First-principles data

bare Al(111), O atom (bonded to N, and to Al of the surface) of intact adsorbed NO, coverage 0.91 per nm² | RPBE ΔSCF on r2SCAN+rVV10 geometries (remark: its lab check passed, but had no case like this; at best metastable, as a reacted form is lower) | O 1s core-level binding energy relative to E_F (calibrated against one experimental peak) 530.37 eV
cubic AlOs (space group Pm-3m, cubic), Mn diffusion via vacancies, substitutional on the Al site, paired with V_Al | optB86b-vdW on r2SCAN geometries (remark: not checked against measurements; activation energies built on it missed their lab check) | migration energy for three-dimensional diffusion 4.62 eV | highest transition-state energy among the impurity hops, referenced to the ground-state impurity–vacancy complex 4.62 eV
AlN(10-10) (clean surface), surface Al atom (bonded to 3 N, and to C of the adsorbate; 0.1 Å above the adsorbate-free surface's top heavy atom) beside reacted AlEt3 (split into C4H10Al (on Al and N) and C2H5 (on Al)), 1.08 nm⁻² coverage | HSE06 ΔSCF on r2SCAN+rVV10 geometries (remark: its lab check passed, but had no case like this; its calibration, in a metal, may not carry over; other products may be lower) | Al 2p3/2 core-level binding energy (CLBE, from the surface's pre-adsorption vacuum level, aligned to one measured peak) 77.39 eV
reaction Ir(CH2CH)(C2H4)(acac)* → Ir(C2H4)(acac)* + CH2CH* on Ir(100), acac: acetylacetonate | rev-vdW-DF2 | TS Ir···C distance (bond cleavage) 2.55 Å | magnitude of the TS imaginary frequency with the slab atoms held fixed 244 1/cm | Bader charge on the adsorbate in the transition state (net) -0.44 e | zero-point energy correction to the forward activation energy -0.06 eV